Calculated properties

crystal  symmetry  method  result
BiNaSe$_2$  I4$_1$/amd, #141  r2SCAN+rVV10  formation energy -0.82 eV/atom
Ti$_5$Ge$_3$  P6$_3$/mcm, #193  r²SCAN  phonon-limited resistivity at 300 K along the best direction in r2SCAN, with any correction for spin-orbit coupling 36.64 μΩ cm
NbNOF$_6$(112)  P$\bar{1}$, #2  r2SCAN+rVV10  surface energy 0.19 J/m2
Ca$_2$BaP$_2$(10$\bar{1}$2)  P$\bar{3}$m1, #164  r2SCAN+rVV10  surface energy 0.73 J/m2
SnRh$_2$Ti$_3$O  Fd$\bar{3}$m, #227  GGA-PBEsol  net magnetic moment 0.00 μB/atom
VB$_2$O$_5$  Amm2, #38  r2SCAN+U  formation energy -2.48 eV/atom
ZnGaON  R3m  r²SCAN  formation energy -1.15 eV/atom
NdSr$_3$Ge$_4$O$_{12}$  P4/mmm, #123  r2SCAN+rVV10, from the optical spectrum  plasma energy of the free electrons 3.34 eV
ZnAuMg  P4/nmm, #129  r²SCAN  density 8.96 g/cm³; energy above competing phases 38 meV/atom; cohesive energy 2.57 eV/atom; states at Fermi level 0.33 per eV per atom
PtNi$_2$Mn  P4/mmm, #123  r²SCAN  formation energy -0.36 eV/atom
Zn$_3$Ag$_6$PdRhRu$_4$Ge$_2$Si  P4mm, #99  GGA-PBEsol  bulk modulus 163 GPa
Sn$_2$Pb$_2$Cu$_4$Li$_7$Na  P$\bar{4}$2m, #111  r²SCAN  net magnetic moment 0.00 μB/atom